Computed values

The Ge_La-Ge_La associate in A-lanthana (ground-state configuration in each charge state) was studied in DD-r2SCAN (remark: not checked against measurements), where its lowest principal value of the force dipole tensor at defect charge q = 0 (positive when it dilates the crystal) equals -18.3 eV, its P_2 (q = 0), elastic dipole tensor eigenvalue with P_1 ≤ P_2 ≤ P_3 (positive for expansion) equals -13.1 eV and its largest eigenvalue of the defect force-dipole tensor at charge 0 (positive when the defect expands the lattice) equals 2.2 eV.
Within HSE06, Mg on Si's site next to Mg on Si's site in beta-Si3N4 (space group P63/m) (in its lowest form at each charge) (remark: the pair may not be bound; the supercell may bias an open shell's anisotropy; not checked against measurements) is found to have a minimum eigenvalue of the elastic dipole tensor P(q = -3), electron chemical potential at the VBM (positive for a defect that expands the host) of 25.0 eV, an elastic dipole tensor, middle principal component, q = -3, E_F at VBM, positive if the defect expands the lattice of 34.7 eV and a largest elastic dipole eigenvalue at charge -3, Fermi energy at the valence-band maximum (positive if the lattice expands) of 37.7 eV.
The C_O-Y_Hf associate in monoclinic hafnia (ground-state configuration in each charge state) was studied in DD-r2SCAN (remark: the supercell may bias an open shell's anisotropy; not checked against measurements), where its lowest principal value of the force dipole tensor at defect charge q = 0 (positive when it dilates the crystal) equals 6.5 eV, its P_2 (q = 0), elastic dipole tensor eigenvalue with P_1 ≤ P_2 ≤ P_3 (positive for expansion) equals 13.8 eV and its largest eigenvalue of the defect force-dipole tensor at charge 0 (positive when the defect expands the lattice) equals 21.7 eV.
Within r2SCAN, Ti on B's site in BN (space group F-43m) (in its lowest form at each charge) (remark: not checked against measurements) is found to have a lowest principal value of the force dipole tensor at defect charge q = 0 (positive when it dilates the crystal) of 28.5 eV, a P_2 (q = 0), elastic dipole tensor eigenvalue with P_1 ≤ P_2 ≤ P_3 (positive for expansion) of 28.5 eV and a largest eigenvalue of the defect force-dipole tensor at charge 0 (positive when the defect expands the lattice) of 32.4 eV.